First-principles data

[PET-OMat-S (machine-learned potential)] Al6Ag6Ti in Immm, no. 71: bulk modulus K = 86 GPa
[r2SCAN+D3(BJ)] GeCl3F3Si in C2/m, no. 12 (remark: doubtful): hole effective mass (harmonic mean over directions) = 1.761 m_0
[HSE06] rock-salt MgTe: onset energy of strong light absorption (abs. coeff. 10/μm) = 3.176 eV, reflectivity at 589 nm = 25.09 %, 589 nm refractive index = 3.007, Im(ñ) at 589 nm = 0.000, 193 nm refractive index = 2.007, Im(ñ) at 193 nm = 2.711
[r2SCAN] IrMgIn3 in Pm-3m: density ρ = 6.755 g/cc, average nearest-neighbor distance = 2.797 Å, cell length a = 5.166 Å, average of the 6 shortest interatomic distances from the Ir site = 2.583 Å
[rev-vdW-DF2] CCl2F2 in Fdd2, no. 43, at 4 gigapascals: electron band mass = 2.21 m_0
[PBE0] okayamalite (Ca2B2SiO7), +1% uniaxial deformation along [100]: calculated bandgap energy = 8.4 eV
[HSE06@PBE] SnSi3O8 in C2, no. 5, ε_biax = +1.5% in the (001) plane: calculated bandgap energy = 5.4 eV
[PBEsol] Ga2CS in I-42d (remark: without LO-TO splitting): highest phonon wavenumber at q = 0 (without LO–TO splitting) = 692 cm^-1